First-principles data

BaHfTe2(10-10) [P6_3/mmc, #194] by r²SCAN+rVV10 → specific surface energy 0.5 J/m²
zinc-blende CdSe [F-43m] by DD-RSH-CAM with spin-orbit coupling → theoretical bandgap energy 1.9 eV [experiment: band gap = 1.7 eV (sphalerite, 300 K, direct)]
VMnSn2Sb2 [F222, #22] by r²SCAN+rVV10 → shear modulus of elasticity 48 GPa, elastic modulus 118 GPa
Hf2Ta4Rh5Ir2Sb7(1-10) [P1, #1] by DFT-r2SCAN (remark: may be polar) → specific surface energy 1.8 J/m²
sodium zinc orthosilicate [Pc, #7] by DFT-r2SCAN → high-frequency dielectric constant ε∞ (r2SCAN) 2.63
Li2Ti2Ge2O9 [P-3c1, #165], face: (0 0 1) by DFT-r2SCAN → area fraction of {0001} facets in the Wulff shape 50 %
BiAlSn6O16 [C2/m, #12] by DFT-r2SCAN → shear modulus of elasticity 94 GPa, elastic modulus 244 GPa
ScZr3C3Br2 [P2/m, #10] by DFT-r2SCAN → V/N 17 Å³ per atom
diphosphorus pentoxide [C2/c, #15] by DFT-r2SCAN → incompressibility 181 GPa [experiment: P2O5 (amorphous): bulk modulus = 24.8 GPa (293 K)]
Sn9O14 [P2/c, #13] by r²SCAN+rVV10 → incompressibility 59 GPa
PbZr3O8 [I-42m, #121] by DFT-HSE06 → theoretical bandgap energy 3.6 eV
manganese pyroarsenate [P2_1/c, #14] by DFT-HSE06 → theoretical bandgap energy 3.0 eV
Si2PNCl2 [P3, #143], sulfur atom occupying a chlorine lattice site by r²SCAN+rVV10, against HSE06's band edges → EA − EV 2.18 eV, min(ET − EV, EC − ET) for the deepest defect level 1.57 eV, acceptor-related emission peak energy 1.02 eV, classical capture barrier height in the configuration coordinate diagram 0.47 eV
HfMnSi [P-62m, #189] by DFT-r2SCAN → net magnetization 0.9 μB per atom
SrHfF6 [Fm-3m], (100) surface by DFT-r2SCAN → specific surface energy 0.3 J/m²
Ba4Al5SiAsO12 [I-4, #82] by DFT-r2SCAN → E_f -3.1 eV per atom
MgSc4(SH)2S6 [Imm2, #44] by DFT-r2SCAN → E_f -1.7 eV per atom
RbMo2O4 [P-1, #2] by DFT-r2SCAN → crystallographic density Dx 5.68 g/cm^3, ΔE vs. competing phases -16 meV/atom, cohesive energy per atom 5.40 eV per atom
Au5Bi2Sb4(021) [C2/c, #15] by r²SCAN+D4 → work function φ 4.5 eV
CdBeTe2 [Pna21], (120) surface by r²SCAN+rVV10 → specific surface energy 0.4 J/m²
Y3BiO3 [C2/m, #12] by DFT-PBEsol → shear modulus of elasticity 47 GPa, elastic modulus 122 GPa
KGaTe2 [I4/mcm, #140] by DFT-r2SCAN → E_f -0.8 eV per atom
Mo2Zn3Ga [P4132] by DFT-r2SCAN → E_f 0.0 eV per atom
W9FeAl [R3m] by DFT-r2SCAN → largest atomic magnetic moment 2.63 μB, magnetisation μ0M 0.00 T, absolute spin polarisation at the Fermi level 0.00 %, energy of the lowest non-ferromagnetic order relative to the ferromagnetic state -198 meV per magnetic atom
1T'-tantalum ditelluride by rev-vdW-DF2 → crystallographic density Dx 9.16 g/cm^3, ΔE vs. competing phases -41 meV/atom, total DOS at the Fermi energy 0.36 per eV per atom [experiment: density = 9.4 g/cm³]
BiAsO3 [P2/c], (102) surface by DFT-r2SCAN → specific surface energy 0.1 J/m²
Be3Al2Si6O18 [P6/mcc] by DFT-r2SCAN → E_f -3.1 eV per atom [experiment: formation enthalpy = -9007 kJ/mol (beryl, 298 K)]
CrMoO6(100) [P2_1/m, #11] by r²SCAN+rVV10 → semilocal IP 8.85 eV, electron affinity χ from a semilocal functional 7.09 eV
In2GaAs3 [I-4m2, #119] by DFT-r2SCAN → crystallographic density Dx 5.47 g/cm^3, ΔE vs. competing phases 22 meV/atom, cohesive energy per atom 3.10 eV per atom
LuFeB2 [Pnma, #62] by DFT-r2SCAN → E_f -0.5 eV per atom
KSr4Ti2Ta6Ru16Sn8 [I4mm] by r²SCAN+rVV10 → E_f -0.5 eV per atom
Zr6TlAl6C9Sb2 [P-3m1], no spin by r²SCAN+rVV10 → theoretical bandgap energy 0.0 eV